Computed values

compound & space group & case & functional & remark & result \\
\hline
CsZnAs(010) & C2/m, monoclinic & 8.3 Å thick film & hybrid DFT (HSE06) & - & nearest-neighbor distance averaged over all atoms 2.686 Å; slab thickness d between the centres of the outermost atoms 7.768 Å; shortest interatomic distance 2.283 Å \\
KNa2VSe4 & I-42m & (100) surface, 3.7 Å film & hybrid DFT (HSE06) & - & nearest-neighbor distance averaged over all atoms 2.552 Å; slab thickness d between the centres of the outermost atoms 2.615 Å; shortest interatomic distance 2.280 Å \\
Zr3Sn(111) & Pm-3m, cubic & 7.6 Å thick film & DFT (r2SCAN) & - & nearest-neighbor distance averaged over all atoms 3.079 Å; slab thickness d between the centres of the outermost atoms 5.507 Å; shortest interatomic distance 3.054 Å \\
BaAl2Ti2O8(10-11) & P-3, trigonal & 12.3 Å thick film & hybrid DFT (HSE06) & - & nearest-neighbor distance averaged over all atoms 1.802 Å; slab thickness d between the centres of the outermost atoms 11.35 Å; shortest interatomic distance 1.666 Å \\
Mg6SSe5(010) & C2/m, monoclinic & 11.5 Å thick film & hybrid DFT (HSE06) & - & nearest-neighbor distance averaged over all atoms 2.586 Å; slab thickness d between the centres of the outermost atoms 9.849 Å; shortest interatomic distance 2.457 Å \\
TlCoBiCl6(11-20) & P312, trigonal & 6.7 Å thick film & hybrid DFT (HSE06) & - & nearest-neighbor distance averaged over all atoms 2.431 Å; slab thickness d between the centres of the outermost atoms 8.360 Å; shortest interatomic distance 2.246 Å \\
LaAu4AgGa2 & R-3m & (11-20) surface, 8.9 Å film & DFT (r2SCAN) & - & nearest-neighbor distance averaged over all atoms 2.733 Å; slab thickness d between the centres of the outermost atoms 7.309 Å; shortest interatomic distance 2.591 Å \\
Ca2CdAsBi(110) & Cmc21, orthorhombic & 8.6 Å thick film & hybrid DFT (HSE06) & - & nearest-neighbor distance averaged over all atoms 2.776 Å; slab thickness d between the centres of the outermost atoms 7.974 Å; shortest interatomic distance 2.633 Å \\
CaAg4P2(001) & P42/mnm, tetragonal & 8.2 Å thick film & DFT (r2SCAN) & - & nearest-neighbor distance averaged over all atoms 2.563 Å; slab thickness d between the centres of the outermost atoms 6.457 Å; shortest interatomic distance 2.439 Å \\
Y2ZnIn & - & slab cut parallel to the (110) plane, ~8 Å thick, outermost In replaced by Cd & DFT (PBEsol) & - & nearest-neighbor distance averaged over all atoms 3.071 Å; height difference Δz between the highest and lowest atoms 5.209 Å; substituent–host nearest-neighbor distance in the film 3.140 Å \\
pyrite LiO2(001) & - & 9.6 Å thick film & DFT (r2SCAN) & - & nearest-neighbor distance averaged over all atoms 1.555 Å; slab thickness d between the centres of the outermost atoms 6.869 Å \\
TiCo2Sn(110) & P4/mmm, tetragonal & 6.5 Å thick film & DFT (PBEsol) & - & nearest-neighbor distance averaged over all atoms 2.482 Å; slab thickness d between the centres of the outermost atoms 4.989 Å; shortest interatomic distance 2.397 Å \\
TiRuO3 & P21/m & (110) surface, 10.8 Å film & hybrid DFT (HSE06) & - & nearest-neighbor distance averaged over all atoms 1.918 Å; slab thickness d between the centres of the outermost atoms 10.25 Å; shortest interatomic distance 1.813 Å \\
La3Pd(100) & Pnma, orthorhombic & 3.6 Å thick film & DFT (r2SCAN) & - & nearest-neighbor distance averaged over all atoms 2.822 Å; slab thickness d between the centres of the outermost atoms 3.187 Å; shortest interatomic distance 2.621 Å \\
Bi3Se4 & R-3m, rhombohedral & isolated sheet, 1L & r²SCAN+D3(BJ) & - & nearest-neighbor distance averaged over all atoms 2.899 Å; height difference Δz between the highest and lowest atoms 10.01 Å; unit-cell edge length a 4.300 Å \\
YPdBi2(100) & P4/nmm, tetragonal & 4.6 Å thick film & DFT (PBEsol) & - & nearest-neighbor distance averaged over all atoms 2.825 Å; slab thickness d between the centres of the outermost atoms 3.816 Å; shortest interatomic distance 2.726 Å \\
Co2Ag3Al3(010) & Cm, monoclinic & 4.3 Å thick film & DFT (PBEsol) & - & nearest-neighbor distance averaged over all atoms 2.460 Å; slab thickness d between the centres of the outermost atoms 3.317 Å; shortest interatomic distance 2.113 Å \\
LaYAgAl & F-43m & (110) surface, 5.2 Å film & DFT (r2SCAN) & - & nearest-neighbor distance averaged over all atoms 2.997 Å; slab thickness d between the centres of the outermost atoms 3.454 Å; shortest interatomic distance 2.943 Å \\
CaAg2Sn(001) & Pmmn, orthorhombic & 10.6 Å thick film & DFT (PBEsol) & - & nearest-neighbor distance averaged over all atoms 2.906 Å; slab thickness d between the centres of the outermost atoms 8.682 Å; shortest interatomic distance 2.795 Å \\
Sc5As4Se(010) & Immm, orthorhombic & 5.4 Å thick film & DFT (r2SCAN) & - & nearest-neighbor distance averaged over all atoms 2.692 Å; slab thickness d between the centres of the outermost atoms 3.128 Å; shortest interatomic distance 2.663 Å \\
VMn5Ga4(110) & P4/mmm, tetragonal & 8.0 Å thick film & DFT (PBEsol) & doubtful & nearest-neighbor distance averaged over all atoms 2.486 Å; slab thickness d between the centres of the outermost atoms 6.764 Å; shortest interatomic distance 2.402 Å \\
Pd8Al(001) & I4/mmm, tetragonal & 3.9 Å thick film & DFT (r2SCAN) & - & nearest-neighbor distance averaged over all atoms 2.573 Å; slab thickness d between the centres of the outermost atoms 2.144 Å; shortest interatomic distance 2.517 Å \\
Pb2CGe(11-20) & R3m, rhombohedral & 4.0 Å thick film & DFT (r2SCAN) & - & nearest-neighbor distance averaged over all atoms 2.338 Å; slab thickness d between the centres of the outermost atoms 3.283 Å; shortest interatomic distance 2.197 Å \\
La6Co2Pd(11-20) & P-31m, trigonal & 13.9 Å thick film & DFT (r2SCAN) & - & nearest-neighbor distance averaged over all atoms 2.650 Å; slab thickness d between the centres of the outermost atoms 12.42 Å; shortest interatomic distance 2.270 Å \\
brannerite UTi2O6(110) & - & 10.3 Å thick film & DFT (PBEsol) & - & nearest-neighbor distance averaged over all atoms 1.899 Å; slab thickness d between the centres of the outermost atoms 9.367 Å; shortest interatomic distance 1.803 Å \\
Ba3IrC3N3(0001) & P63/m, hexagonal & 5.7 Å thick film & DFT (r2SCAN) & - & nearest-neighbor distance averaged over all atoms 1.766 Å; slab thickness d between the centres of the outermost atoms 2.819 Å; shortest interatomic distance 1.235 Å \\
ScTiGe4 & - & slab cut parallel to the (010) plane, about 9 Å thick, orientation given in the ordered crystal's axes, with yttrium in place of the outermost scandium & DFT (PBEsol) & - & nearest-neighbor distance averaged over all atoms 2.629 Å; height difference Δz between the highest and lowest atoms 7.881 Å; substituent–host nearest-neighbor distance in the film 2.826 Å \\
CsGaP & Immm & (100) surface, 5.8 Å film & DFT (r2SCAN) & - & nearest-neighbor distance averaged over all atoms 2.687 Å; slab thickness d between the centres of the outermost atoms 4.699 Å; shortest interatomic distance 2.169 Å \\
La2PtGa(100) & P21/m, monoclinic & 17.1 Å thick film & DFT (r2SCAN) & - & nearest-neighbor distance averaged over all atoms 2.924 Å; slab thickness d between the centres of the outermost atoms 15.24 Å; shortest interatomic distance 2.749 Å \\
MgNi2Si2(100) & I4/mmm, tetragonal & 5.7 Å thick film & DFT (r2SCAN) & - & nearest-neighbor distance averaged over all atoms 2.327 Å; slab thickness d between the centres of the outermost atoms 4.124 Å; shortest interatomic distance 2.184 Å \\
LuAgTe2(001) & P-421m, tetragonal & 9.2 Å thick film & hybrid DFT (HSE06) & - & nearest-neighbor distance averaged over all atoms 2.890 Å; slab thickness d between the centres of the outermost atoms 7.463 Å; shortest interatomic distance 2.864 Å \\
La2Rh2Pd & Immm & (100) surface, 6.9 Å film & DFT (r2SCAN) & - & nearest-neighbor distance averaged over all atoms 2.681 Å; slab thickness d between the centres of the outermost atoms 4.894 Å; shortest interatomic distance 2.544 Å \\